Compound  Space group  System  Method  Remark  Result
amorphous SiBCN with 8% H (modelled as Si28B24N54C8H10)  -  one NO molecule, at one cell's lowest site, centred 2.62 Å from the nearest atom of the undisturbed glass, closest contact O to H 2.24 Å  rev-vdW-DF2 on r2SCAN+rVV10 geometries  not checked against measurements; the glass is a bond-switching model; the search can miss sites where the gas takes an electron or reacts; for the intact gas, which may also react with the glass; a structure isn't fully relaxed; another electronic state may be lower  dissolution energy (referenced to the free gas, negative if favorable) -0.44 eV
platinum dialuminide  Fm-3m  vanadium at the platinum position  PBEsol on r2SCAN geometries  not checked against measurements  V impurity formation energy, referenced to bulk V and bulk Pt 4.62 eV